crystal  symmetry  system  method  formation energy [eV per atom]  observed
RaAg2Au3  Cmmm  no spin  r²SCAN  -0.37  -
CoFeLiNbP2  P-4m2  -  r²SCAN  -0.69  -
Sc-Zn-Ga compound ScZn2Ga  Cm  -  r²SCAN  -0.45  -
barium nickel oxide Ba10Ni5O17  Immm  -  r²SCAN  -2.22  -
tungsten molybdenum oxide W2MoO7  P21  -  r²SCAN  -2.18  -
N5SiW3  P-3  -  r2SCAN+rVV10  -0.81  -
O2SiZn  P1  -  r²SCAN  -2.23  -
vanadium molybdenum carbide VMoC  I41md  -  r²SCAN  -0.23  -
strontium bismuth nitride Sr3BiN  P63/mmc  -  r²SCAN  -1.07  -
indium gallium iridium sulfide InGaIrS5  Cm  treated as non-magnetic  r2SCAN+rVV10  -0.56  -
magnesium cobalt phosphide MgCo2P2  I4/mmm  -  r2SCAN+rVV10  -0.59  -
lanthanum ruthenium arsenide LaRu2As2  I4/mmm  -  r²SCAN  -0.86  -
ScSi  I41/amd  no spin  r²SCAN  -0.84  -
Pt2S4Si  R-3m  -  r2SCAN+rVV10  -0.45  -
HNSi  Pmn21  -  r²SCAN  -0.73  -
B-V2O5  C2/c  -  r2SCAN+rVV10  -2.48  V2O5 (Pmmn): formation enthalpy = -1600 kJ/mol (298 K)